We ran r²SCAN+rVV10 on Cs3SbSe3 (P213) and found that its pressure coefficient of the band gap dE_g/dP is 4.8 meV/GPa, its theoretical change in band gap per unit volumetric strain is -0.06 eV, its theoretical derivative of the smallest direct gap with respect to ln V is -0.07 eV and its bulk modulus is 12.7 GPa.
We ran DFT-r2SCAN on SnRb2O2 (P212121) and found that its pressure coefficient of the band gap dE_g/dP is 58.3 meV/GPa, its theoretical change in band gap per unit volumetric strain is -1.14 eV, its theoretical derivative of the smallest direct gap with respect to ln V is -1.14 eV and its bulk modulus is 19.5 GPa.
When CdTmCsTe3 (Cmcm) is calculated with r²SCAN+rVV10 (remark: 4f levels left out), the pressure coefficient of the band gap dE_g/dP is -90.5 meV/GPa, the theoretical change in band gap per unit volumetric strain is 1.93 eV, the theoretical derivative of the smallest direct gap with respect to ln V is 0.89 eV and the bulk modulus is 21.3 GPa.
When CH3N2ORb (Pbca) is calculated with r²SCAN+rVV10, the pressure coefficient of the band gap dE_g/dP is 152 meV/GPa, the theoretical change in band gap per unit volumetric strain is -3.89 eV, the theoretical derivative of the smallest direct gap with respect to ln V is -3.82 eV and the bulk modulus is 25.6 GPa.
When C14H12CdN8S2 (P-1) is calculated with r²SCAN+rVV10, the pressure coefficient of the band gap dE_g/dP is 18.3 meV/GPa, the theoretical change in band gap per unit volumetric strain is -0.28 eV, the theoretical derivative of the smallest direct gap with respect to ln V is -0.38 eV and the bulk modulus is 15.5 GPa.
We ran r²SCAN+rVV10 on C16H16BLiO20 (I-4) and found that its pressure coefficient of the band gap dE_g/dP is 2.2 meV/GPa, its theoretical change in band gap per unit volumetric strain is -0.03 eV, its theoretical derivative of the smallest direct gap with respect to ln V is -0.06 eV and its bulk modulus is 11.8 GPa.
When NdKGeS4 (P21) is calculated with r²SCAN+rVV10 (remark: 4f levels left out), the pressure coefficient of the band gap dE_g/dP is -83.1 meV/GPa, the theoretical change in band gap per unit volumetric strain is 2.16 eV, the theoretical derivative of the smallest direct gap with respect to ln V is 0.73 eV and the bulk modulus is 26.0 GPa.
We ran r²SCAN+rVV10 on NiO4F2 (Pca21) and found that its pressure coefficient of the band gap dE_g/dP is -31.1 meV/GPa, its theoretical change in band gap per unit volumetric strain is 0.44 eV, its theoretical derivative of the smallest direct gap with respect to ln V is 0.54 eV, its volume dependence of the magnetic moment, ∂ln m/∂ln V is 0.16 and its bulk modulus is 14.0 GPa.
When CuSnF6 (P-1) is calculated with DFT-r2SCAN, the pressure coefficient of the band gap dE_g/dP is -6.6 meV/GPa, the theoretical change in band gap per unit volumetric strain is 0.15 eV, the theoretical derivative of the smallest direct gap with respect to ln V is 0.13 eV, the volume dependence of the magnetic moment, ∂ln m/∂ln V is -0.03 and the bulk modulus is 23.2 GPa.
When Tl3YBi2S6 (C2/m) is calculated with r²SCAN+rVV10, the pressure coefficient of the band gap dE_g/dP is -43.1 meV/GPa, the theoretical change in band gap per unit volumetric strain is 2.17 eV and the bulk modulus is 50.3 GPa.
We ran r²SCAN+U on SrCuCo2F8 (Cmmm) and found that its pressure coefficient of the band gap dE_g/dP is -36.9 meV/GPa, its theoretical change in band gap per unit volumetric strain is 2.97 eV, its theoretical derivative of the smallest direct gap with respect to ln V is 2.97 eV, its volume dependence of the magnetic moment, ∂ln m/∂ln V is 0.06 and its bulk modulus is 80.5 GPa.
When NbVO4 (I41md) is calculated with r²SCAN+U, the pressure coefficient of the band gap dE_g/dP is -11.5 meV/GPa, the theoretical change in band gap per unit volumetric strain is 2.56 eV, the theoretical derivative of the smallest direct gap with respect to ln V is 2.44 eV, the volume dependence of the magnetic moment, ∂ln m/∂ln V is 0.13 and the bulk modulus is 222 GPa.
When Ba2IrNbO6 (Fm-3m) is calculated with DFT-r2SCAN, the pressure coefficient of the band gap dE_g/dP is 21.9 meV/GPa, the theoretical change in band gap per unit volumetric strain is -4.08 eV, the theoretical derivative of the smallest direct gap with respect to ln V is -4.09 eV and the bulk modulus is 186 GPa.
When KHSi2O5 (Pnma) is calculated with DFT-r2SCAN, the pressure coefficient of the band gap dE_g/dP is 107 meV/GPa, the theoretical change in band gap per unit volumetric strain is -4.00 eV, the theoretical derivative of the smallest direct gap with respect to ln V is -4.44 eV and the bulk modulus is 37.5 GPa.
We ran DFT-r2SCAN on TiSr3O5 (I4/mcm) and found that its pressure coefficient of the band gap dE_g/dP is -25.2 meV/GPa, its theoretical change in band gap per unit volumetric strain is 2.09 eV, its theoretical derivative of the smallest direct gap with respect to ln V is 1.87 eV and its bulk modulus is 82.9 GPa.
We ran DFT-r2SCAN on calcium thiosilicate (Ca2SiS4) (Fddd) and found that its pressure coefficient of the band gap dE_g/dP is -16.6 meV/GPa, its theoretical change in band gap per unit volumetric strain is 0.84 eV, its theoretical derivative of the smallest direct gap with respect to ln V is 0.93 eV and its bulk modulus is 50.5 GPa.
When C11H10O5 (P21) is calculated with r²SCAN+rVV10, the pressure coefficient of the band gap dE_g/dP is -62.8 meV/GPa, the theoretical change in band gap per unit volumetric strain is 0.97 eV, the theoretical derivative of the smallest direct gap with respect to ln V is 0.90 eV and the bulk modulus is 15.5 GPa.
When Ba3BO3P (P63/mmc) is calculated with DFT-r2SCAN, the pressure coefficient of the band gap dE_g/dP is -63.5 meV/GPa, the theoretical change in band gap per unit volumetric strain is 2.93 eV, the theoretical derivative of the smallest direct gap with respect to ln V is 1.13 eV and the bulk modulus is 46.1 GPa.
When Mg2As2O5 (P-1) is calculated with DFT-r2SCAN, the pressure coefficient of the band gap dE_g/dP is -53.1 meV/GPa, the theoretical change in band gap per unit volumetric strain is 2.58 eV, the theoretical derivative of the smallest direct gap with respect to ln V is 3.44 eV and the bulk modulus is 48.7 GPa.
We ran r²SCAN+rVV10 on Bi2O2(TeO3) (Aem2) and found that its pressure coefficient of the band gap dE_g/dP is -133 meV/GPa, its theoretical change in band gap per unit volumetric strain is 7.18 eV, its theoretical derivative of the smallest direct gap with respect to ln V is 7.18 eV and its bulk modulus is 54.0 GPa.
We ran r²SCAN+rVV10 on C11H12N2O (P21) and found that its pressure coefficient of the band gap dE_g/dP is -80.3 meV/GPa, its theoretical change in band gap per unit volumetric strain is 1.00 eV, its theoretical derivative of the smallest direct gap with respect to ln V is 0.92 eV and its bulk modulus is 12.4 GPa.
We ran DFT-r2SCAN on ThHfFe2H6 (R-3m) and found that its pressure coefficient of the band gap dE_g/dP is 1.7 meV/GPa, its theoretical change in band gap per unit volumetric strain is -0.24 eV, its theoretical derivative of the smallest direct gap with respect to ln V is -0.32 eV and its bulk modulus is 144 GPa.
When NaH2As3O9 (P-1) is calculated with DFT-r2SCAN, the pressure coefficient of the band gap dE_g/dP is 47.0 meV/GPa, the theoretical change in band gap per unit volumetric strain is -1.88 eV, the theoretical derivative of the smallest direct gap with respect to ln V is -1.89 eV and the bulk modulus is 40.0 GPa.
We ran DFT-r2SCAN on dipotassium hexafluorotitanate (K2TiF6) (P-3m1) and found that its pressure coefficient of the band gap dE_g/dP is 4.7 meV/GPa, its theoretical change in band gap per unit volumetric strain is -0.16 eV, its theoretical derivative of the smallest direct gap with respect to ln V is -0.06 eV and its bulk modulus is 33.7 GPa.